First-principles data

- orthorhombic Ho6Ir5 in Immm: r²SCAN (remark: 4f moments left out) net magnetic moment μ 0.00 Bohr magnetons per atom
- orthorhombic InV2O5 in Cmcm: r²SCAN (remark: the magnetic order is undecided) net magnetic moment μ 0.38 Bohr magnetons per atom
- trigonal La3GeTe2 in P-3m1: rev-vdW-DF2 net magnetic moment μ 0.00 Bohr magnetons per atom
- orthorhombic Hf3SnO8 in Pmmm: r²SCAN net magnetic moment μ 0.00 Bohr magnetons per atom
- rhombohedral CdIn15O24 in R-3: r²SCAN (remark: the magnetic order is undecided) net magnetic moment μ 0.03 Bohr magnetons per atom
- InAlS2 in C2/c: HSE06 net magnetic moment μ 0.00 Bohr magnetons per atom
- RaPb2TeSe2 in P-3m1: r²SCAN net magnetic moment μ 0.00 Bohr magnetons per atom
- monoclinic Cd2AlPaO6 in P2_1/c: r²SCAN net magnetic moment μ 0.00 Bohr magnetons per atom
- monoclinic Ti8Nb3SbO26 in P2/m: r²SCAN+U net magnetic moment μ 0.00 Bohr magnetons per atom
- tetragonal Pd5PbSb in I4/mmm: LDA net magnetic moment μ 0.00 Bohr magnetons per atom
- orthorhombic RhInBi in Fmmm: r²SCAN net magnetic moment μ 0.00 Bohr magnetons per atom
- tetragonal RbNbO3 (rubidium niobate) in P4mm: r²SCAN net magnetic moment μ 0.00 Bohr magnetons per atom
- orthorhombic Cs3BiS4 in Pnma: r²SCAN+rVV10 net magnetic moment μ 0.00 Bohr magnetons per atom
- orthorhombic ordered Mg0.5Cd0.5InAsTe in Pmn2_1: r²SCAN net magnetic moment μ 0.00 Bohr magnetons per atom
- orthorhombic Ta6PdPo in Cmcm: r²SCAN net magnetic moment μ 0.00 Bohr magnetons per atom
- MgInAsTe in Pmn21: r²SCANh net magnetic moment μ 0.00 Bohr magnetons per atom
- triclinic AlGeO2(AsO4) in P1: r²SCAN+rVV10 net magnetic moment μ 0.00 Bohr magnetons per atom
- trigonal MnNi2Al3 in P-3m1: r²SCAN net magnetic moment μ 0.00 Bohr magnetons per atom
- rhombohedral BaLa2O4 in R3m: HSE06 net magnetic moment μ 0.00 Bohr magnetons per atom
- triclinic K4Na2LiAl3Ge2O12 in P1: r²SCAN net magnetic moment μ 0.00 Bohr magnetons per atom
- monoclinic TlGaO2(OH)2 in P2_1/m: HSE06+D3 net magnetic moment μ 0.00 Bohr magnetons per atom
- In2CrTe4 in P-3m1: r²SCAN+rVV10 (remark: the magnetic order is undecided) net magnetic moment μ 0.56 Bohr magnetons per atom
- 2H-BaCoO3 in P63/mmc: r²SCAN+U (remark: the magnetic order is undecided) net magnetic moment μ 0.20 Bohr magnetons per atom
- Be4TeSe3 in R3m: r²SCAN+rVV10 net magnetic moment μ 0.00 Bohr magnetons per atom
- monoclinic B29C14N29 in Cm: r²SCAN+rVV10 net magnetic moment μ 0.00 Bohr magnetons per atom
- tetragonal Ba2SrO2(O2) in P4/nmm: r²SCAN net magnetic moment μ 0.00 Bohr magnetons per atom
- triclinic OsIrSiP7 in P1: r²SCAN net magnetic moment μ 0.00 Bohr magnetons per atom
- Mg3HfO2(BO3)2 in P21/c: r²SCAN+rVV10 net magnetic moment μ 0.00 Bohr magnetons per atom
- trigonal Hf3TaCd2B6 in P3m1: r²SCAN net magnetic moment μ 0.00 Bohr magnetons per atom
- monoclinic ZnAl2TiN4 in Pc: r²SCAN net magnetic moment μ 0.00 Bohr magnetons per atom
- monoclinic Cu2CdSiTeS3 in Cm: HSE06 net magnetic moment μ 0.00 Bohr magnetons per atom
- cubic Mg3Al2Ge3As8 in I-43m: GGA-PBEsol net magnetic moment μ 0.00 Bohr magnetons per atom